Ga3AsTe3 (space group Cm, monoclinic) / HSE06 / computed direct band gap: 0.40 eV
InNbNi2 (space group Fm-3m, cubic), (110) facet, NSP calculation / r²SCAN / surface formation energy: 1.8 J/m²
In4AuNi (space group P4/mmm, tetragonal) / r²SCAN / ΔH_f: -0.2 eV per atom
Pd4S (space group P-42_1c, tetragonal) / r²SCAN / computed E_g: 0.0 eV
Cu16MnFe7Sn8Se32 (space group I-42m) / r²SCAN / maximum local magnetic moment: 4.24 μB / saturation magnetization: 0.00 T / energy by which FM order is favored over the best competing order: -20 meV per magnetic atom
WZnSrBaO6 (space group F-43m, cubic) / r²SCAN / crystal density: 7.29 g/cm^3 / energy relative to the most stable decomposition products: 13 meV/atom / cohesive energy E_c: 5.73 eV per atom
Ta2N (space group P-3m1) / r²SCAN / Wulff-averaged surface energy: 2.09 J/m² / fraction of the Wulff shape covered by the predominant {hkl} family: 76.2 % / Wulff shape flatness: 1 / elongation of the equilibrium crystal habit: 1.06 / sphericity of the Wulff shape: 0.87 / nanoparticle formation energy (size 5 nm): -0.674 eV per atom
ScCuBaS3 (space group Cmcm, orthorhombic) / r²SCAN / incompressibility: 65 GPa
HgPt7Ca2P3 (space group I-4m2, tetragonal) / r²SCAN / volume: 17 Å³ per atom
GaPt2Ca2 (space group C2/c, monoclinic) / LDA / net magnetization: 0.0 μB/atom
ZrPbO4 (space group Cmmm, orthorhombic) / HSE06 / computed E_g: 2.5 eV
Bi2Tl3Cs (space group C2/m, monoclinic) / r2SCAN+rVV10 / crystal density: 8.93 g/cm^3 / energy relative to the most stable decomposition products: 15 meV/atom / cohesive energy E_c: 2.36 eV per atom / density of states at the Fermi energy: 0.36 per eV per atom
RhOsSc2 (space group Fm-3m, cubic) / PBEsol / volume: 16 Å³ per atom
TbTaO4 (space group P2/c), (11-1) surface / r²SCAN / surface formation energy: 1.0 J/m²
CsTlSe (space group P4/nmm) / r2SCAN+rVV10 / net magnetization: 0.0 μB/atom
ZnAgLaAs2 (space group P3m1, trigonal) / r2SCAN+rVV10 / volume: 22 Å³ per atom